First-principles data

ZrS2, sheet, -0.75% uniaxial strain along a shortest lattice vector
functional: DFT (LDA)
lowest optical phonon at the zone centre (negative if imaginary): 165.6 cm⁻¹

Al4P3As in R3m
functional: PET-MAD-S 1.6 (machine-learned potential)
lowest optical phonon at the zone centre (negative if imaginary): 71.45 cm⁻¹

Ni2AuSn in P4/mmm
functional: DFT-PBE
lowest optical phonon at the zone centre (negative if imaginary): 55.93 cm⁻¹

AgAl in P-6m2
functional: EAM (force field)
remark: doubtful: it relaxed to a cell whose proportions differ from the given one's by over 8%
lowest optical phonon at the zone centre (negative if imaginary): 93.21 cm⁻¹

LaLuO3 in P3m1, ε_biax = -2% in the (0001) plane
functional: DFT-PBEsol
lowest optical phonon at the zone centre (negative if imaginary): 98.59 cm⁻¹
mean electronic relative permittivity: 4.777
long-wavelength refractive index (mean over directions): 2.186
birefringence (extraordinary less ordinary index): -0.047

Mg2Pb in Fm-3m, (001) biaxial strain, ε∥ = +1.5%, ε⊥ = 0
functional: DFT-PBEsol
lowest optical phonon at the zone centre (negative if imaginary): 162.8 cm⁻¹

Ni2HgSi in P4/mmm, at 16 GPa
functional: DFT-PBE
lowest optical phonon at the zone centre (negative if imaginary): 91.32 cm⁻¹

Ga3NPAs in P3m1
functional: PET-MAD-S 1.6 (machine-learned potential)
lowest optical phonon at the zone centre (negative if imaginary): 67.51 cm⁻¹

HfO2 in P42/mnm, in the unit cell of VO2
functional: PET-OMat-S (machine-learned potential)
remark: doubtful: it relaxed to a cell whose proportions differ from the given one's by over 8%
lowest optical phonon at the zone centre (negative if imaginary): -239.7 cm⁻¹

Pb2CoN2 in I4/mmm
functional: MACE-MPA-0 (machine-learned potential)
remark: not the ground state
lowest optical phonon at the zone centre (negative if imaginary): -99.29 cm⁻¹

rhombohedral perovskite LaGaO3, ε_biax = +2.4% in the (0001) plane
functional: DFT-PBE
lowest optical phonon at the zone centre (negative if imaginary): 54.61 cm⁻¹

BaAl2ZrO6 in P4/mmm
functional: SevenNet-l3i5 (machine-learned potential)
lowest optical phonon at the zone centre (negative if imaginary): -218.8 cm⁻¹